Relaxed structures from a DFT study of a Si vacancy near the interface of nitrided SiO2 on the polar faces of 4H-SiC

They can include metastable forms and reference structures, such as a clean host or a free molecule. Learned potentials proposed many of the starting structures, and made any amorphous part.

A periodic cell (C83H3N13O62Si121, charge +2), relaxed in HSE06:
282
Lattice="11.0972 0 0 -0.4268 11.089 0 -0.4669 -0.38 26.8402" pbc="T T T"
C 8.014 0.703 0.576
C 2.05 2.073 0.74
C 3.309 7.3 0.707
C 0.226 7.951 0.71
C 10.145 2.936 0.841
C 6.366 6.527 0.773
C 1.222 5.074 0.918
N 5.443 9.577 0.912
N 10.573 10.975 0.944
N 5.03 1.389 0.955
N 7.114 3.616 1.009
N 4.212 4.299 1.008
N 8.415 8.799 0.957
N 2.479 10.26 0.975
N 9.266 5.83 1.066
Si 9.743 1.131 1.342
Si 5.054 7.861 1.291
Si 2.016 8.563 1.337
Si 10.084 9.299 1.318
Si 7.138 10.021 1.291
Si 1.607 0.335 1.359
Si 6.707 1.909 1.368
Si 3.782 2.603 1.376
Si 0.778 3.338 1.45
Si 2.962 5.528 1.445
Si 8.073 7.084 1.444
Si 4.175 10.772 1.376
Si 8.793 4.136 1.46
Si 5.863 4.789 1.456
Si -0.154 6.264 1.514
C 5.013 7.776 3.212
C 7.168 10.026 3.237
C 1.617 0.398 3.281
C 9.702 1.107 3.273
C 6.735 1.86 3.264
C 3.737 2.608 3.276
C 0.756 3.341 3.322
C 8.848 4.085 3.331
C 5.877 4.841 3.325
C 2.892 5.577 3.318
C 8.008 7.074 3.331
C 2.029 8.508 3.261
C 10.185 9.257 3.276
C 4.178 10.743 3.266
C -0.124 6.319 3.385
Si 0.791 9.766 3.837
Si 6.312 0.147 3.891
Si 3.336 0.889 3.891
Si 0.314 1.611 3.896
Si 8.428 2.345 3.912
Si 5.453 3.099 3.908
Si 2.468 3.838 3.921
Si 10.555 4.573 3.944
Si 7.578 5.333 3.938
Si 4.596 6.069 3.916
Si 1.602 6.797 3.921
Si 6.706 8.298 3.879
Si 3.752 9.018 3.863
Si 8.879 10.444 3.91
Si 9.698 7.596 3.971
C 6.322 0.137 5.791
C 3.335 0.879 5.78
C 0.316 1.564 5.782
C 8.447 2.304 5.8
C 5.455 3.097 5.796
C 2.448 3.845 5.803
C 10.548 4.606 5.819
C 7.583 5.327 5.817
C 4.577 6.066 5.802
C 1.568 6.849 5.804
C 6.681 8.273 5.788
C 3.734 9.027 5.767
C 9.691 7.77 5.916
C 8.972 10.282 5.889
Si 1.649 0.392 6.382
Si 9.719 1.049 6.435
Si 6.727 1.861 6.431
Si 3.745 2.621 6.418
Si 0.741 3.346 6.418
Si 8.847 4.067 6.422
Si 5.857 4.828 6.433
Si 2.874 5.576 6.424
Si -0.14 6.361 6.449
Si 4.986 7.774 6.434
Si 2.068 8.534 6.417
Si 7.106 9.962 6.449
Si 4.179 10.738 6.425
Si 7.936 7.051 6.456
C 9.684 9.129 6.588
C 10.047 9.237 8.057
C 1.565 0.323 8.236
C 9.671 1.102 8.28
C 6.697 1.859 8.308
C 3.721 2.598 8.283
C 0.723 3.326 8.282
C 8.815 4.08 8.281
C 5.833 4.815 8.311
C 2.86 5.563 8.288
C -0.151 6.294 8.292
C 7.954 7.031 8.32
C 4.97 7.777 8.311
C 1.968 8.535 8.285
C 7.1 9.989 8.312
C 4.13 10.727 8.307
Si 10.941 -0.125 8.87
Si 7.965 0.629 8.947
Si 4.987 1.367 8.946
Si 2.02 2.072 8.87
Si 10.08 2.835 8.872
Si 7.117 3.588 8.946
Si 1.153 5.086 8.893
Si 9.248 5.788 8.944
Si 0.248 8.012 8.889
Si 8.346 8.75 8.938
Si 4.129 4.323 8.954
Si 6.24 6.533 8.96
Si 3.266 7.273 8.952
Si 5.392 9.491 8.963
Si 2.423 10.236 8.956
C 2.026 2.051 10.722
C 10.069 2.826 10.707
C 1.148 5.102 10.739
C -0.13 -0.126 10.777
C 7.97 0.628 10.824
C 4.977 1.362 10.826
C 7.122 3.593 10.827
C 4.128 4.324 10.849
C 9.253 5.791 10.826
C 6.253 6.539 10.837
C 3.254 7.269 10.844
C 0.248 8.026 10.799
C 8.406 8.774 10.807
C 5.395 9.477 10.844
C 2.41 10.225 10.845
Si 0.716 3.326 11.136
Si 9.695 1.13 11.419
Si 6.682 1.87 11.444
Si 8.85 4.054 11.443
Si 7.973 7.037 11.433
Si 1.569 0.381 11.484
Si 3.686 2.593 11.459
Si 5.847 4.814 11.486
Si 2.825 5.535 11.491
Si -0.139 6.275 11.475
Si 4.963 7.745 11.496
Si 1.958 8.493 11.466
Si 10.102 9.274 11.463
Si 7.101 9.997 11.452
Si 4.125 10.724 11.463
C 0.724 3.322 12.853
C 9.717 1.159 13.309
C 6.668 1.879 13.301
C 8.89 4.042 13.346
C 7.983 7.056 13.284
C 1.943 8.478 13.34
C 7.093 10.001 13.325
C 4.12 10.707 13.338
C 3.671 2.607 13.357
C 5.891 4.826 13.387
C 2.808 5.498 13.416
C -0.143 6.252 13.418
C 4.947 7.714 13.403
C 10.096 9.307 13.358
C 1.573 0.409 13.461
Si 6.239 0.157 13.942
Si 0.345 1.834 13.876
Si 8.395 2.347 13.914
Si 2.196 3.73 13.877
Si -0.386 4.377 13.884
Si 7.652 5.327 13.918
Si 9.662 7.58 13.948
Si 3.66 8.977 13.912
Si 8.787 10.547 13.933
Si 3.318 0.884 13.994
Si 5.406 3.122 13.992
Si 6.681 8.257 13.961
Si 4.535 5.953 14.057
Si 1.549 6.73 14.076
Si 0.701 9.736 14.053
C 0.718 3.292 15.166
H 6.693 8.252 15.439
O 8.385 2.176 15.545
O 7.956 5.458 15.52
O 3.457 8.939 15.525
O 3.627 0.967 15.609
O 8.534 10.731 15.558
N 6.287 0.41 15.675
N 5.359 3.101 15.743
O 4.534 5.663 15.687
N 9.491 7.782 15.652
N 1.619 6.797 15.844
N 0.719 9.425 15.787
Si 7.91 0.747 16.186
Si 5.041 1.463 16.288
H 0.698 3.263 16.253
Si 2.111 8.438 16.28
Si 8.986 6.323 16.424
Si 5.01 4.494 16.739
O 10.359 5.448 16.67
Si -0.632 8.782 16.686
Si 0.604 6.258 17.172
O 6.129 5.182 17.695
O 8.224 6.769 17.741
O 0.022 7.687 17.698
O 7.905 0.86 17.76
O 3.93 3.928 17.844
O 2.572 8.439 17.8
O 9.785 9.708 17.816
O 4.891 1.512 17.898
Si 6.882 6.346 18.526
O 1.15 5.662 18.597
O 5.968 7.669 18.701
O 0.273 0.666 18.837
Si 3.994 2.581 18.759
O 2.509 1.991 18.956
Si 10.015 10.477 19.219
Si 7.619 0.369 19.265
Si 2.46 8.86 19.342
O 6.021 10.334 19.308
O 2.063 10.424 19.364
Si 1.719 0.745 19.568
Si 5.53 8.836 19.736
O 8.994 -0.272 19.769
O 7.452 5.803 19.927
Si 0.684 6.378 20.023
O 3.939 8.771 19.966
O 7.42 1.713 20.134
O 10.149 6.203 20.121
O 1.424 7.84 20.07
O 4.617 2.77 20.229
O -0.375 9.828 20.567
Si 8.815 5.499 20.745
O 8.935 3.873 20.844
O 1.432 0.872 21.17
O 6.201 8.468 21.151
Si 7.925 2.696 21.326
O 1.199 5.68 21.401
Si 5.139 2.607 21.744
Si 0.218 10.692 21.829
O 6.556 3.379 21.882
O 5.453 1.074 22.189
O 8.583 6.09 22.226
O 7.622 10.414 22.169
O 8.643 1.835 22.502
Si 6.62 9.205 22.504
O 10.54 0.069 22.78
O 4.019 3.126 22.773
O 1.266 9.933 22.813
Si 8.983 0.333 22.997
Si 1.316 5.782 23
O 5.35 9.814 23.291
O 7.359 8.146 23.429
O 1.861 4.372 23.537
Si 7.75 6.598 23.486
O 2.372 6.912 23.469
Si 5.301 0.235 23.559
O 6.414 5.707 23.702
O -0.058 6.115 23.779
O 3.744 0.213 23.909
Si 3.212 3.673 24.041
Si 2.045 10.364 24.167
O 8.642 0.026 24.575
O 6.153 0.864 24.817
O 4.211 4.692 24.809
O 8.659 6.539 24.809
O 4.599 7.323 24.756
Si 3.001 7.529 24.806
Si 5.313 5.868 24.854
O 2.556 9.055 24.948
O 2.667 2.558 25.091
Si 10.14 6.054 25.113
O 1.532 0.143 25.158
O -0.033 2.178 25.251
O 8.287 2.37 25.394
Si 7.622 0.867 25.514
O 9.99 4.482 25.531
Si 1.45 1.669 25.685
Si 9.749 2.917 25.849
O 6.144 5.867 26.244
O 2.53 6.729 26.159
O -0.296 7.143 26.171
H 0.771 4.713 26.668

A periodic cell (C83H3N13O62Si121, charge +1, net moment 1 μB), relaxed in HSE06:
282
Lattice="11.0972 0 0 -0.4268 11.089 0 -0.4669 -0.38 26.8402" pbc="T T T"
C 7.989 0.705 0.554
C 2.033 2.068 0.73
C 3.287 7.294 0.7
C 0.205 7.947 0.665
C 10.131 2.945 0.815
C 6.334 6.519 0.763
C 1.215 5.064 0.883
N 8.367 8.788 0.883
N 5.403 9.57 0.889
N 10.547 10.98 0.893
N 5.008 1.381 0.952
N 7.096 3.611 0.998
N 4.195 4.287 1.004
N 9.245 5.826 1.029
N 2.452 10.255 0.963
Si 9.732 1.138 1.309
Si 5.024 7.858 1.297
Si 1.99 8.554 1.333
Si 10.045 9.292 1.259
Si 7.103 10.01 1.255
Si 1.577 0.33 1.362
Si 6.685 1.904 1.364
Si 3.761 2.591 1.382
Si 0.766 3.337 1.438
Si 8.776 4.138 1.447
Si 2.946 5.521 1.439
Si 8.044 7.082 1.406
Si 4.14 10.762 1.38
Si 5.844 4.781 1.455
Si -0.163 6.257 1.469
C 9.689 1.133 3.218
C 4.987 7.779 3.216
C 1.986 8.502 3.234
C 10.127 9.241 3.154
C 7.133 10.029 3.189
C 1.575 0.381 3.258
C 6.715 1.856 3.259
C 3.714 2.591 3.282
C 0.745 3.343 3.309
C 8.834 4.088 3.318
C 5.86 4.832 3.324
C 2.882 5.569 3.309
C -0.123 6.3 3.325
C 7.979 7.065 3.287
C 4.145 10.735 3.27
Si 0.696 9.737 3.847
Si 8.857 10.473 3.814
Si 6.287 0.138 3.883
Si 3.283 0.865 3.899
Si 0.3 1.612 3.885
Si 8.415 2.346 3.895
Si 5.432 3.089 3.908
Si 2.455 3.833 3.92
Si 10.546 4.577 3.927
Si 7.565 5.337 3.928
Si 4.583 6.067 3.913
Si 1.589 6.793 3.908
Si 9.693 7.57 3.879
Si 6.694 8.302 3.859
Si 3.697 9.01 3.869
C 8.995 10.333 5.75
C 6.319 0.118 5.792
C 3.267 0.841 5.8
C 0.303 1.628 5.782
C 8.439 2.312 5.795
C 5.442 3.089 5.801
C 2.45 3.839 5.805
C 10.544 4.626 5.812
C 7.593 5.355 5.814
C 4.58 6.067 5.801
C 1.586 6.796 5.801
C 9.735 7.765 5.792
C 6.676 8.284 5.773
C 3.657 9.012 5.783
C 0.505 9.685 5.774
C 10.11 9.268 6.037
Si 1.521 0.336 6.385
Si 9.73 1.043 6.38
Si 6.722 1.849 6.416
Si 3.72 2.59 6.409
Si 0.733 3.364 6.403
Si 8.848 4.079 6.403
Si 5.867 4.838 6.419
Si 2.875 5.569 6.412
Si -0.138 6.393 6.397
Si 8.014 7.116 6.403
Si 4.968 7.791 6.413
Si 1.922 8.525 6.41
Si 7.199 9.966 6.391
Si 4.151 10.719 6.41
C 1.559 0.33 8.277
C 9.704 1.046 8.272
C 6.715 1.858 8.308
C 3.728 2.597 8.288
C 0.729 3.349 8.287
C 8.834 4.078 8.277
C 5.858 4.831 8.309
C 2.872 5.572 8.292
C -0.157 6.366 8.286
C 8.016 7.075 8.308
C 4.982 7.788 8.308
C 1.955 8.536 8.321
C 7.184 9.987 8.298
C 4.154 10.725 8.31
Si 7.991 0.628 8.94
Si 5.002 1.367 8.938
Si 2.025 2.079 8.883
Si 10.101 2.823 8.864
Si 7.134 3.592 8.935
Si 4.143 4.332 8.944
Si 1.159 5.118 8.888
Si 9.268 5.799 8.936
Si 6.272 6.56 8.942
Si 5.436 9.491 8.948
Si -0.108 -0.108 9.002
Si 3.272 7.285 8.958
Si 0.287 8.031 9.026
Si 8.415 8.769 9.006
Si 2.439 10.239 8.96
C 2.043 2.065 10.74
C 10.084 2.828 10.709
C 1.16 5.115 10.746
C 7.991 0.635 10.832
C 4.994 1.369 10.83
C 7.139 3.6 10.826
C 4.146 4.334 10.85
C 9.273 5.799 10.833
C 6.279 6.551 10.834
C 5.423 9.487 10.844
C -0.107 -0.103 10.868
C 3.277 7.278 10.859
C 0.276 8.022 10.895
C 8.424 8.782 10.862
C 2.428 10.232 10.866
Si 0.731 3.336 11.14
Si 6.698 1.878 11.443
Si 8.864 4.06 11.44
Si 7.991 7.037 11.449
Si 1.604 0.399 11.52
Si 9.702 1.149 11.452
Si 3.706 2.604 11.459
Si 5.865 4.824 11.477
Si 2.843 5.544 11.491
Si -0.125 6.266 11.508
Si 4.988 7.755 11.495
Si 1.996 8.504 11.503
Si 10.121 9.283 11.524
Si 7.117 10.011 11.471
Si 4.147 10.732 11.465
C 0.733 3.332 12.862
C 9.728 1.173 13.34
C 6.684 1.889 13.307
C 8.001 7.061 13.304
C 7.11 10.014 13.346
C 4.139 10.715 13.35
C 3.688 2.616 13.363
C 8.905 4.05 13.352
C 5.907 4.835 13.387
C 2.824 5.505 13.422
C -0.129 6.252 13.448
C 4.969 7.724 13.41
C 1.968 8.488 13.376
C 10.112 9.318 13.408
C 1.595 0.42 13.493
Si 0.361 1.845 13.893
Si 8.404 2.361 13.929
Si 2.212 3.738 13.879
Si -0.372 4.381 13.9
Si 7.667 5.332 13.926
Si 3.686 8.986 13.934
Si 6.255 0.169 13.951
Si 3.339 0.895 14.005
Si 5.421 3.133 13.991
Si 9.678 7.583 13.972
Si 6.698 8.266 13.973
Si 8.8 10.561 13.961
Si 4.552 5.962 14.055
Si 1.569 6.734 14.091
Si 0.724 9.746 14.084
C 0.738 3.301 15.177
O 7.969 5.456 15.532
H 6.71 8.26 15.451
O 3.642 0.978 15.622
O 8.387 2.197 15.563
O 3.487 8.942 15.551
O 8.544 10.749 15.586
N 6.298 0.423 15.686
N 5.372 3.112 15.746
O 4.548 5.676 15.688
N 9.507 7.781 15.675
N 0.742 9.427 15.818
N 1.637 6.797 15.861
Si 7.917 0.766 16.2
Si 5.055 1.477 16.293
H 0.724 3.271 16.264
Si 2.135 8.438 16.297
Si 8.996 6.321 16.437
Si 5.013 4.502 16.737
O 10.369 5.448 16.688
Si -0.614 8.779 16.705
Si 0.617 6.257 17.182
O 6.127 5.185 17.701
O 0.036 7.683 17.718
O 7.905 0.88 17.773
O 3.925 3.935 17.835
O 8.227 6.77 17.75
O 2.591 8.431 17.819
O 9.788 9.701 17.828
O 4.904 1.527 17.904
Si 6.881 6.349 18.529
O 1.161 5.657 18.604
O 5.968 7.675 18.699
O 0.282 0.663 18.832
Si 3.996 2.592 18.758
O 2.517 1.987 18.956
Si 10.018 10.481 19.223
Si 7.62 0.38 19.275
O 6.028 10.338 19.311
Si 2.467 8.858 19.358
O 2.069 10.422 19.373
Si 1.724 0.744 19.57
Si 5.537 8.84 19.741
O 8.999 -0.255 19.771
O 7.449 5.801 19.927
Si 0.687 6.374 20.026
O 3.947 8.776 19.983
O 7.414 1.722 20.142
O 10.15 6.202 20.122
O 1.428 7.837 20.08
O 4.619 2.795 20.222
O -0.375 9.831 20.568
Si 8.811 5.506 20.751
O 8.928 3.88 20.857
O 6.219 8.465 21.146
O 1.426 0.876 21.169
Si 7.917 2.703 21.339
O 1.206 5.662 21.389
Si 5.128 2.613 21.742
Si 0.213 10.695 21.834
O 6.546 3.383 21.891
O 5.438 1.076 22.168
O 8.57 6.116 22.218
O 7.623 10.415 22.162
O 8.639 1.836 22.503
Si 6.62 9.208 22.504
O 10.533 0.073 22.777
O 3.994 3.122 22.756
O 1.262 9.931 22.805
Si 8.975 0.333 23.003
Si 1.3 5.775 22.992
O 5.339 9.82 23.265
O 7.346 8.152 23.439
Si 5.29 0.24 23.544
O 1.842 4.367 23.533
Si 7.735 6.602 23.489
O 2.34 6.916 23.459
O 6.404 5.703 23.687
O -0.092 6.106 23.732
O 3.733 0.213 23.888
Si 3.192 3.665 24.035
Si 2.038 10.363 24.164
O 8.623 0.02 24.57
O 4.585 7.32 24.69
O 6.144 0.874 24.789
O 4.199 4.685 24.782
Si 5.293 5.867 24.834
O 8.647 6.534 24.803
Si 2.99 7.526 24.794
O 2.554 9.055 24.934
O 1.52 0.143 25.141
O 2.652 2.547 25.076
Si 10.133 6.046 25.088
O -0.045 2.169 25.232
O 8.278 2.369 25.368
Si 7.606 0.87 25.512
O 9.985 4.474 25.487
Si 1.434 1.664 25.687
Si 9.74 2.916 25.834
O 2.547 6.715 26.14
O -0.278 7.13 26.121
O 6.103 5.874 26.227
H 0.789 4.688 26.634

A periodic cell (C83H3N13O62Si121, charge +1, net moment 1 μB), relaxed in HSE06:
282
Lattice="11.0972 0 0 -0.4268 11.089 0 -0.4669 -0.38 26.8402" pbc="T T T"
C 8.017 0.704 0.578
C 2.053 2.073 0.74
C 3.313 7.302 0.713
C 0.23 7.953 0.719
C 10.149 2.939 0.84
C 6.369 6.529 0.779
C 1.228 5.074 0.913
N 5.447 9.577 0.913
N 10.576 10.975 0.948
N 5.033 1.389 0.955
N 7.118 3.617 1.007
N 4.216 4.3 1.006
N 8.42 8.799 0.963
N 2.482 10.26 0.975
N 9.27 5.831 1.062
Si 9.749 1.132 1.35
Si 5.058 7.863 1.304
Si 2.019 8.565 1.35
Si 10.089 9.299 1.345
Si 7.143 10.02 1.306
Si 1.609 0.333 1.372
Si 6.71 1.91 1.375
Si 3.786 2.603 1.381
Si 2.966 5.529 1.449
Si 4.177 10.771 1.384
Si 0.782 3.34 1.453
Si 8.796 4.139 1.466
Si 5.867 4.79 1.462
Si -0.148 6.264 1.518
Si 8.079 7.085 1.455
C 5.019 7.778 3.218
C 7.172 10.03 3.241
C 1.62 0.401 3.28
C 9.705 1.114 3.267
C 6.736 1.861 3.265
C 3.74 2.609 3.276
C 0.76 3.343 3.321
C 8.85 4.087 3.332
C 5.879 4.841 3.326
C 2.897 5.578 3.318
C 8.014 7.073 3.333
C 2.031 8.51 3.265
C 10.19 9.258 3.292
C 4.179 10.744 3.268
C -0.116 6.315 3.378
Si 6.313 0.146 3.901
Si 3.336 0.89 3.895
Si 0.315 1.613 3.898
Si 8.431 2.346 3.915
Si 5.455 3.1 3.913
Si 2.47 3.84 3.924
Si 10.558 4.574 3.946
Si 7.58 5.335 3.948
Si 4.601 6.071 3.921
Si 1.604 6.797 3.923
Si 6.716 8.3 3.892
Si 3.754 9.017 3.869
Si 0.796 9.77 3.877
Si 8.886 10.454 3.934
Si 9.71 7.59 3.994
C 6.31 0.136 5.796
C 3.33 0.879 5.781
C 0.316 1.568 5.781
C 8.445 2.306 5.8
C 5.451 3.095 5.798
C 2.449 3.847 5.804
C 10.548 4.603 5.819
C 7.573 5.32 5.822
C 4.579 6.066 5.804
C 1.572 6.845 5.805
C 6.684 8.274 5.792
C 3.735 9.026 5.77
C 9.674 7.723 5.911
C 8.934 10.309 5.881
Si 1.641 0.384 6.371
Si 9.715 1.035 6.422
Si 6.725 1.856 6.429
Si 3.743 2.618 6.417
Si 0.739 3.344 6.416
Si 8.843 4.067 6.419
Si 5.859 4.825 6.432
Si 2.875 5.578 6.423
Si -0.151 6.369 6.438
Si 4.997 7.777 6.434
Si 2.069 8.529 6.415
Si 7.133 9.972 6.441
Si 4.178 10.74 6.424
Si 7.965 7.055 6.45
C 9.709 9.133 6.588
C 10.032 9.23 8.118
C 1.566 0.322 8.231
C 9.676 1.094 8.277
C 6.698 1.858 8.309
C 3.72 2.597 8.284
C 0.723 3.327 8.283
C 8.816 4.078 8.282
C 5.832 4.814 8.313
C 2.86 5.563 8.289
C -0.151 6.301 8.29
C 7.951 7.029 8.325
C 4.97 7.775 8.313
C 1.97 8.534 8.283
C 7.098 9.986 8.316
C 4.13 10.726 8.308
Si 7.969 0.62 8.94
Si 4.989 1.365 8.941
Si 2.018 2.067 8.863
Si 10.079 2.827 8.865
Si 7.118 3.587 8.941
Si 4.128 4.323 8.95
Si 1.148 5.091 8.886
Si 9.246 5.795 8.937
Si 3.265 7.275 8.946
Si 0.237 8.031 8.888
Si 8.372 8.756 8.935
Si 2.423 10.235 8.948
Si -0.581 10.94 8.868
Si 6.246 6.535 8.955
Si 5.4 9.49 8.957
C 2.023 2.048 10.72
C 10.067 2.824 10.704
C 1.146 5.101 10.737
C -0.131 -0.127 10.784
C 7.968 0.625 10.825
C 4.976 1.361 10.825
C 7.121 3.592 10.826
C 4.125 4.322 10.849
C 9.251 5.792 10.827
C 6.25 6.537 10.839
C 3.251 7.269 10.843
C 0.247 8.025 10.806
C 8.394 8.77 10.821
C 5.392 9.477 10.844
C 2.407 10.223 10.844
Si 0.714 3.324 11.127
Si 9.694 1.127 11.414
Si 6.683 1.867 11.438
Si 8.849 4.054 11.434
Si 7.969 7.039 11.432
Si 1.564 0.378 11.479
Si 3.684 2.591 11.452
Si 5.845 4.813 11.48
Si 2.822 5.534 11.484
Si -0.141 6.276 11.468
Si 4.961 7.745 11.49
Si 1.954 8.492 11.462
Si 10.093 9.271 11.46
Si 7.099 9.992 11.45
Si 4.122 10.722 11.457
C 0.722 3.32 12.848
C 9.714 1.158 13.309
C 6.666 1.878 13.3
C 8.888 4.04 13.343
C 7.98 7.052 13.29
C 1.942 8.477 13.343
C 7.089 10.001 13.329
C 4.117 10.706 13.338
C 3.668 2.605 13.355
C 5.888 4.824 13.387
C 2.806 5.496 13.415
C -0.145 6.25 13.419
C 4.945 7.713 13.402
C 10.092 9.305 13.363
C 1.571 0.408 13.463
Si 6.236 0.155 13.938
Si 0.342 1.832 13.871
Si 8.393 2.346 13.909
Si 2.193 3.728 13.87
Si -0.388 4.375 13.876
Si 7.651 5.324 13.916
Si 9.659 7.577 13.945
Si 3.658 8.976 13.909
Si 8.784 10.546 13.93
Si 3.315 0.882 13.99
Si 5.404 3.121 13.985
Si 6.678 8.256 13.959
Si 0.697 9.735 14.049
Si 4.533 5.952 14.051
Si 1.547 6.728 14.071
C 0.716 3.291 15.161
H 6.688 8.251 15.438
O 8.38 2.177 15.544
O 7.955 5.449 15.523
O 3.458 8.938 15.526
O 3.624 0.967 15.61
O 8.532 10.731 15.561
N 6.283 0.409 15.675
N 5.355 3.1 15.742
O 4.534 5.665 15.687
N 9.492 7.776 15.654
N 1.617 6.795 15.845
N 0.717 9.424 15.789
Si 7.906 0.747 16.179
H 0.698 3.264 16.248
Si 5.038 1.462 16.282
Si 2.109 8.438 16.275
Si 8.985 6.317 16.421
Si 5.007 4.493 16.732
O 10.358 5.444 16.681
Si -0.632 8.777 16.684
Si 0.602 6.258 17.171
O 6.123 5.179 17.697
O 8.223 6.764 17.741
O 0.02 7.685 17.703
O 7.904 0.861 17.756
O 3.929 3.929 17.843
O 2.568 8.443 17.798
O 9.782 9.702 17.817
O 4.889 1.512 17.895
Si 6.881 6.343 18.522
O 1.15 5.663 18.6
O 5.969 7.669 18.7
O 0.275 0.662 18.83
Si 3.993 2.58 18.755
O 2.508 1.992 18.954
Si 10.014 10.475 19.215
Si 7.619 0.372 19.26
Si 2.46 8.861 19.339
O 6.024 10.334 19.307
O 2.066 10.426 19.37
Si 1.718 0.746 19.565
Si 5.531 8.837 19.734
O 8.995 -0.267 19.766
O 7.449 5.802 19.926
Si 0.682 6.381 20.023
O 3.94 8.771 19.962
O 7.419 1.715 20.13
O 10.146 6.205 20.121
O 1.424 7.842 20.07
O 4.614 2.767 20.226
O -0.377 9.831 20.566
Si 8.812 5.501 20.745
O 8.933 3.874 20.843
O 6.2 8.47 21.149
O 1.424 0.879 21.165
Si 7.922 2.697 21.324
O 1.193 5.686 21.403
Si 5.137 2.608 21.743
Si 0.215 10.696 21.828
O 6.553 3.382 21.875
O 5.457 1.078 22.189
O 8.581 6.093 22.224
O 7.625 10.412 22.165
O 8.639 1.834 22.498
Si 6.621 9.206 22.504
O 10.537 0.072 22.777
O 4.015 3.127 22.768
O 1.268 9.941 22.808
Si 8.979 0.333 23
Si 1.312 5.787 23.005
O 5.351 9.818 23.287
O 7.358 8.145 23.426
O 1.863 4.376 23.532
Si 7.751 6.597 23.491
O 2.365 6.919 23.47
Si 5.306 0.24 23.562
O 6.417 5.704 23.704
O -0.062 6.117 23.782
O 3.746 0.219 23.9
Si 3.21 3.675 24.041
Si 2.047 10.371 24.165
O 8.636 0.022 24.573
O 4.6 7.324 24.732
O 6.157 0.867 24.815
O 4.213 4.694 24.801
O 8.662 6.543 24.808
Si 3.004 7.534 24.807
Si 5.313 5.871 24.856
O 2.564 9.062 24.938
O 1.532 0.149 25.149
O 2.665 2.558 25.085
Si 10.141 6.057 25.124
O -0.03 2.181 25.249
O 8.294 2.366 25.389
Si 7.625 0.865 25.526
O 9.989 4.482 25.523
Si 1.45 1.671 25.692
Si 9.752 2.918 25.856
O 6.139 5.879 26.244
O 2.542 6.736 26.158
O -0.295 7.149 26.173
H 0.781 4.711 26.664
